Calculated properties

* MgTiFe₄ [F-43m, #216], silver substituting for magnesium, site fraction 1/4: MVS (remark: doubtful) electronic density of states near the Fermi level (within about 0.4 eV) 0.722 states/eV per atom, spin polarisation in the vicinity of the Fermi level -53.53 %, net μ_spin per cell 32.16 μB, highest spin magnetic moment among all atomic sites 2.614 μB
* MgIr₃ [I4/mmm, #139], neutral magnesium vacancy, 32-site supercell: DFT (PBEsol) electronic density of states near the Fermi level (within about 0.4 eV) 0.753 states/eV per atom